{"formula": "cassiterite (tin dioxide)", "case": "(100) face, 7.2 Å slab", "experiment": "bulk SnO2 (tetragonal, P42/mnm): band gap = 3.6 eV", "xc": "PBE+D3", "calculated smallest direct gap [eV]": 1.341}
{"formula": "Ru3Pt", "sg": "Pm-3m", "xc": "PBEsol", "formation energy [eV per atom]": 0.1}
{"formula": "Sc2Se2Te", "sg": "I-4m2", "case": "(100) face, 8.2 Å slab", "xc": "PBE", "remark": "doubtful: it includes the strain energy of another functional's geometry", "surface energy [J/m²]": 0.3}
{"formula": "anti-Ruddlesden-Popper Sr4Sb2O", "sg": "I4/mmm", "case": "(100) surface, 12.3 Å film", "xc": "PBE+D4", "remark": "doubtful: it includes the strain energy of another functional's geometry", "surface energy [J/m²]": 0.8}